Simulation summary

compound & symmetry & system & method & result \\
\hline
Ga11ZnCo4 & P2/m & - & r2SCAN & shear modulus G 67 GPa; Young's modulus of elasticity 169 GPa \\
Ni2Gd5Sb & I4/mcm & - & r2SCAN+rVV10 & net magnetization 4.91 μ_B/atom \\
YPoSe & Cmcm & - & r2SCAN+rVV10 & formation enthalpy -1.52 eV per atom \\
GaSc4O & Cmcm & - & r2SCAN & net magnetization 0.00 μ_B/atom \\
chalcopyrite AGS & I-42d & - & AMSET without the carriers' screening of phonons (r2SCAN's bands fitted to HSE06's, with spin-orbit coupling) & relative contribution of polar optical phonons to electron scattering in the pure crystal at 300 K 85 %; AMSET peak σS² along the most favourable axis divided by σS² along the least favourable axis at equal n-type doping and 300 K 1.0; maximum n-type power factor along the best axis at 300 K (AMSET) 3.1 μW/(cm K²); AMSET n-type conductivity at 300 K for n = 10¹⁹ cm⁻³ 227 S/cm; AMSET-calculated mobility at 300 K for an electron concentration of 10¹⁹ cm⁻³ 141 cm²/(V s) \\
CdInSbTe & R3m & - & r2SCAN+rVV10 & net magnetization 0.00 μ_B/atom \\
GeAsSe & Pnna & - & r2SCAN+rVV10 & lattice contribution to the thermal conductivity along a at 300 K (Boltzmann transport, r2SCAN functional) 4.77 W m-1 K-1; lattice thermal cond. κ_latt ∥ b (T = 300 K, r2SCAN, Boltzmann eq.) 5.24 W m-1 K-1; c-axis lattice thermal conductivity at 300 K from the Boltzmann transport equation with r2SCAN 0.79 W m-1 K-1; phonon mean free path at which the normalized cumulative κL reaches 0.5 (BTE with r2SCAN, T = 300 K) 46.9 nm; r2SCAN-BTE orientationally averaged lattice thermal conductivity at 300 K in the isotopically pure limit 3.72 W m-1 K-1; four-phonon scattering fraction for heat-carrying modes at 300 K from the Boltzmann transport equation with r2SCAN 10.7 % \\
Sc2SbTe & P63/mmc & - & r2SCAN & photon-energy span of the hyperbolic band 0.25 eV; chroma C* 4; CIE 1976 lightness (L*) 65; a* value 2; b* (yellowness/blueness) -3; minimum plasma energy over polarizations 2.12 eV \\
YMoB3 & P21/m & - & r2SCAN & mass per unit volume 6.27 g/cm³; energy above the convex hull of competing phases -39 meV per atom; E_coh 6.31 eV per atom; electronic density of states at the Fermi level N(EF) 0.20 per eV per atom \\
Ca2GdO3 & P-3m1 & - & r2SCAN+rVV10 & phonon mean free path at which the normalized cumulative κL reaches 0.5 (BTE with r2SCAN, T = 300 K) 46.3 nm; four-phonon scattering fraction for heat-carrying modes at 300 K from the Boltzmann transport equation with r2SCAN 6.3 % \\
NbICl3 & Immm & - & Boltzmann equation in r2SCAN+rVV10 & fractional contribution of intermode tunnelling to κph at T = 300 K from the phonon Boltzmann equation in r2SCAN 6.48 %; ratio of maximum to minimum directional lattice thermal conductivity at 300 K from the Boltzmann transport equation with the r2SCAN functional 8.95; lattice thermal conductivity along the least conductive direction at 300 K (BTE, r2SCAN) 0.41 W m-1 K-1; average phonon broadening relative to mode frequency at 300 K from the BTE with the r2SCAN functional 2.96 %; r²SCAN+rVV10 κl,avg at T = 300 K 1.56 W m-1 K-1 \\
K2NiF4-type dibarium stannate & - & - & r2SCAN+rVV10 & formation enthalpy -2.70 eV per atom \\
Ba3Si4P6 & P21/m & - & r2SCAN+rVV10 & mass per unit volume 3.77 g/cm³; energy above the convex hull of competing phases -1 meV per atom; E_coh 4.46 eV per atom \\
Rh3La7 & P63mc & - & PBEsol & bulk modulus 51 GPa \\
BaSrZn & P4/nmm & - & r2SCAN with the coupling to phonons & γ (r2SCAN, with SOC correction if any) 8.86 mJ/(mol K²) \\
barium superoxide & C2/c & (010)-oriented surface & r2SCAN+rVV10 & γ_surf 0.41 J m⁻² \\